DFT results

Task: estimate the optB86b-vdW result for a parallel-aligned MoS2 bilayer undergoing in-plane interlayer translation from AbA BcB to AbA CaC registry (under 8 GPa of vertical compressive stress, atomic planes lettered upward, capitals mark anions) (remark: not checked against measurements; this method probably binds layers somewhat too strongly).
Answer: E_barrier for interlayer sliding 59.75 meV per unit cell and activation energy per unit area for layer sliding 6.905 meV Å⁻²

Q: What does r²SCAN+rVV10 give for a bilayer of PtSSe (S-Pt-Se from the bottom) sliding from AbC AcB to AbC BaC stacking (sites lettered from the bottom, anions in capitals) (remark: not checked against measurements)?
A: The sliding barrier out of AbC AcB stacking is 19.49 meV per unit cell and the maximum lateral shear stress between the layers, starting from AbC BaC stacking is 593 MPa.

Task: estimate the r²SCAN+rVV10 result for a bilayer of GaSe-type GaInTe2 (Te-Ga-In-Te from the bottom) sliding from AbbA BccB to AbbA CaaC stacking (site order: bottom to top, uppercase = anion) (remark: not checked against measurements).
Answer: sliding barrier (out of AbbA CaaC stacking) 17.89 meV per unit cell

Q: What does r²SCAN+rVV10 give for 1L CdCl2 sliding on 1L ZrSe2 in parallel orientation from AbC-AbC to AbC-BcA stacking (sites labeled bottom to top, uppercase for anions and lowercase for cations, strained to the same lattice parameter) (remark: not checked against measurements)?
A: The interlayer sliding barrier out of the AbC AbC stacking is 17.15 meV per unit cell, the area-normalised sliding barrier from the AbC AbC stacking is 1.373 meV Å⁻², the Eb for sliding from AbC BcA stacking is 9.36 meV per unit cell and the peak interlayer shear stress out of AbC AbC stacking is 295 MPa.